HSE06 predicts that trigonal NaHf2N3 [#164] has an electron effective mass of 0.61 electron masses.

r2SCAN gives cubic KPN2 [#227] an electron effective mass of 0.48 electron masses.

r2SCAN gives trigonal Li3AgLu4S8 [#164] an electron effective mass of 0.52 electron masses.

r²SCAN+D3(BJ)-ATM predicts that Sr4ZnCdSi4O2S12 [P-4] (+3% uniaxial strain along [100], other dimensions held) has an electron effective mass of 0.39 electron masses.

MS0 predicts that ScTlSe2O8 [P-3m1] has an electron effective mass of 0.63 electron masses.

r2SCAN predicts that rhombohedral CaSnC2O6 [#148] (ε_biax = -1.5% in the (0001) plane) has an electron effective mass of 1.11 electron masses.

PBEsol predicts that cubic CsRbNaYCl6 [#216] (ε_biax = -2.4% in the (001) plane) has an electron effective mass of 1.27 electron masses.

mBJ gives double perovskite Ba2YSbO6 [#225] an electron effective mass of 0.53 electron masses.

PBEsol gives monoclinic Y2Si2Se7 [#12] an electron effective mass of 0.29 electron masses.

HSE06 gives monoclinic Ca5MgTe5S [#8] (ε_biax = -0.75% in the (100) plane) (remark: doubtful) an electron effective mass of 0.36 electron masses.

TASK predicts that orthorhombic NaAs3O4I2 [#38] (at 8 GPa) has an electron effective mass of 0.38 electron masses.

r2SCAN predicts that tetragonal ordered W0.75Mo0.25O3 [#107] (remark: doubtful) has an electron effective mass of 0.27 electron masses.